Calculated properties

r²SCAN predicts that a neutral C interstitial in MnPt14Pd in P4/mmm (32-atom cell) has a mean density of states in a window of roughly ±0.4 eV centred on EF of 1.141 states/eV per atom, a spin polarization P close to the Fermi level of 2.43 %, a net magnetic moment of the simulation cell (spin only) of 10.55 μB and a maximum spin magnetic moment on a single atom of 4.158 μB.
SevenNet-0 (machine-learned potential) gives ordered Na0.5Li0.5O in P6_3/mmc a C44 of 19.65 GPa, a VRH Poisson's ratio of 0.276, a longitudinal sound velocity vl (polycrystalline) of 5.696 km s⁻¹, a polycrystalline transverse sound velocity of 3.168 km s⁻¹ and a Debye temperature from elastic constants of 476.1 K.
r²SCAN predicts that a neutral vacant titanium site (next to 8 Al and 4 Ti) in Al6TaTi5 in Cmmm (36-site supercell) has a mean density of states in a window of roughly ±0.4 eV centred on EF of 0.732 states/eV per atom.
r²SCAN+rVV10 gives cobalt at the copper position in CuNaS3Zr in Cmcm (sublattice concentration 1/6) a net magnetic moment of the simulation cell (spin only) of 2 μB and a maximum spin magnetic moment on a single atom of 1.817 μB.
HSE06 predicts that the Si(110) surface in Ia-3 (H-terminated 9.3 Å slab) has a calculated bandgap of 0.99 eV. As measured, bulk Si (BC8, Ia-3) has a band gap of 0.03 eV (direct).
r²SCAN+D3(BJ)-ATM gives oxygen at the nitrogen position (site 8 of 8) in N2ScY in R3m (sublattice concentration 1/24) (remark: doubtful: it includes the strain energy of another functional's geometry) an energy of substitution of -3.29 eV.
vdW-DF-C09 predicts that Ti4Bi3Sb in R3 (remark: doubtful: it includes the strain energy of another functional's geometry) has a ΔE_mix vs. P213 TiBi and P213 TiSb of 5.093 meV per atom.
PBEsol gives a neutral vacant molybdenum site in Mo3Sn2V3 in R32 (32-site supercell) a mean density of states in a window of roughly ±0.4 eV centred on EF of 0.748 states/eV per atom.